DFT results

Within r²SCAN+SOC, a (100) slab of tetragonal SnIn2Rh2 in P4/mbm (3.5 Å film) (remark: doubtful: it includes the strain energy of another functional's geometry) is found to have a surface energy of 1.28 J m-2.
The (110) surface of HfZrMoZn in P4mm (7.1 Å film) was studied in r²SCAN+SOC (remark: doubtful: it includes the strain energy of another functional's geometry), where its surface energy equals 2.01 J m-2.
Within PET-OMat-S (machine-learned potential), the (001) surface of LaPb in I41/amd (11.0 Å film) is found to have a surface energy of 0.47 J m-2.
Within BEEF-vdW, the (10-10) surface of Mg2Ni3P in P63/mmc (12.7 Å film) (remark: doubtful: it includes the strain energy of another functional's geometry) is found to have a surface energy of 1.50 J m-2.
Within BLYP, the (010) surface of RhSbO4 in P21/c (4.6 Å film) (remark: doubtful: it includes the strain energy of another functional's geometry) is found to have a surface energy of 0.61 J m-2.
A (10-11) slab of AlB2-type magnesium diboride (12.7 Å film) was studied in SevenNet-l3i5 (machine-learned potential), where its surface energy equals 1.57 J m-2.
A (11-20) slab of rhombohedral Cu2NiCo in R3m (5.0 Å film) was studied in DFT (PBEsol), where its surface energy equals 2.36 J m-2.
Within DFT (r2SCAN), a (100) slab of tetragonal MoAgLiO4 in I-4 (12.6 Å film) is found to have a surface energy of 0.33 J m-2.
A (100) slab of tetragonal Cu2Ce2Mg in P4/mbm (3.9 Å film) was studied in SevenNet-l3i5 (machine-learned potential), where its surface energy equals 0.81 J m-2.
Within MACE-MPA-0 (machine-learned potential), a (11-20) slab of trigonal Hf4CN3 in P-3m1 (7.9 Å film) is found to have a surface energy of 2.30 J m-2.
A (100) slab of tetragonal Ir2FeW in I4/mmm (3.8 Å film) was studied in LDA+SOC (remark: doubtful: it includes the strain energy of another functional's geometry), where its surface energy equals 3.53 J m-2.
The (10-10) surface of IrNi5 in P-62m (7.5 Å film) was studied in hybrid DFT (HSE06) (remark: doubtful: it includes the strain energy of another functional's geometry), where its surface energy equals 1.52 J m-2.
Within HISS+SOC, the (010) surface of SrAgBiSe3 in P21/m (4.2 Å film) (remark: doubtful: it includes the strain energy of another functional's geometry) is found to have a surface energy of 0.32 J m-2.
A (001) slab of B1 thorium monocarbide (5.3 Å film) was studied in DFT (r2SCAN), where its surface energy equals 0.77 J m-2.
Within hybrid DFT (HSE06), a (001) slab of orthorhombic TaHf2Ge6 in C222 (13.8 Å film) (remark: doubtful: it includes the strain energy of another functional's geometry) is found to have a surface energy of 1.78 J m-2.
A (001) slab of tetragonal AlFeGe in P4/nmm (5.5 Å film) was studied in DFT (PBEsol), where its surface energy equals 1.52 J m-2.
A (010) slab of monoclinic In2SrBa2As4 in C2/m (4.3 Å film) was studied in DFT-LDA (remark: doubtful: it includes the strain energy of another functional's geometry), where its surface energy equals 0.76 J m-2.
Within r²SCAN+D4, a (11-20) slab of trigonal Hg2K2AsSb in P3m1 (9.3 Å film) is found to have a surface energy of 0.39 J m-2.
A (100) slab of monoclinic CdK2SbH in P21/m (7.1 Å film) was studied in DFT (r2SCAN), where its surface energy equals 0.16 J m-2.
A (010) slab of orthorhombic Cd5SeTe4 in Imm2 (11.3 Å film) was studied in DFT (r2SCAN), where its surface energy equals 0.29 J m-2.
A (110) slab of orthorhombic Al8Cu3Ag2 in Cmmm (13.7 Å film) was studied in DFT (PBEsol), where its surface energy equals 1.14 J m-2.
Within DFT (r2SCAN), a (10-10) slab of hexagonal Zn3SeTe2 in P63mc (10.9 Å film) is found to have a surface energy of 0.27 J m-2.
A (010) slab of orthorhombic Al2Sr3Ge2 in Immm (12.0 Å film) was studied in r²SCAN+rVV10 (remark: doubtful: it includes the strain energy of another functional's geometry), where its surface energy equals 1.01 J m-2.
A (11-20) slab of rhombohedral Cd3Mg2S5 in R-3m (3.8 Å film) was studied in r²SCAN+D4, where its surface energy equals 0.72 J m-2.
A (010) slab of orthorhombic Al6CuCo5 in Cmmm (12.1 Å film) was studied in DFT (PBEsol), where its surface energy equals 2.11 J m-2.
A (101) slab of tetragonal Ru4Zr5Sc in P4/mmm (12.7 Å film) was studied in hybrid DFT (HSE06) (remark: doubtful: it includes the strain energy of another functional's geometry), where its surface energy equals 2.24 J m-2.
Within DFT (PBEsol), the (001) surface of K2NbCl2Br4 in C2/m (11.8 Å film) is found to have a surface energy of 0.07 J m-2.
Within HSE12s, a (001) slab of monoclinic Al3Ag4 in C2/m (13.0 Å film) (remark: doubtful: it includes the strain energy of another functional's geometry) is found to have a surface energy of 0.82 J m-2.
A (0001) slab of rhombohedral SnSb3 in R-3m (11.0 Å film) was studied in HISS+SOC (remark: doubtful: it includes the strain energy of another functional's geometry), where its surface energy equals 0.24 J m-2.
Within r²SCAN+SOC, a (100) slab of tetragonal MnPrSi in P4/nmm (3.9 Å film) (remark: doubtful: it includes the strain energy of another functional's geometry) is found to have a surface energy of 1.20 J m-2.
A (001) slab of T-yttrium niobate (10.9 Å film) was studied in DFT (PBEsol), where its surface energy equals 0.92 J m-2.
A (110) slab of cubic InZnPt in F-43m (6.5 Å film) was studied in TM (remark: doubtful: it includes the strain energy of another functional's geometry), where its surface energy equals 1.18 J m-2.